L12 Pd3Sn (Pm-3m), +1.5% biaxial strain in the (111) plane
functional: PET-OMAD-S (machine-learned potential)
energy relative to the unstrained cell: 5.678 meV/atom
mean in-plane stress, positive in tension: 3.689 GPa

Si3O4 (Pbam)
functional: LDA
remark: doubtful: it includes the strain energy of another functional's geometry
formation energy: -2.31 eV per atom

TiNb2In (P42/mmc)
functional: vdW-DF3-opt1
density of states within about 0.2 eV of the Fermi level: 1.410 states/eV per atom

TaHf2P3 (Immm), at 3 GPa
functional: SCAN
density of states within about 0.2 eV of the Fermi level: 0.482 states/eV per atom

Sc4CuO7 (C2/m)
functional: GGA-PBEsol
density of states within about 0.4 eV of the Fermi level: 0.068 states/eV per atom

MnWC2 (P63/mmc), on the lattice of MnWN2
functional: MGGAC
remark: doubtful
spin polarisation near the Fermi level: 11.04 %

Mn2CoPd6 (Fmmm)
functional: GGA-PBEsol
density: 10.73 g/cm³
mean distance to the nearest neighbour: 2.607 Å
lattice constant a: 3.832 Å
lattice constant b: 11.24 Å
lattice constant c: 11.60 Å
mean distance from the Co site to its 12 nearest neighbours: 2.643 Å

hexagonal gallium(III) sulfide
functional: GGA-PBEsol
electron effective mass: 0.22 electron masses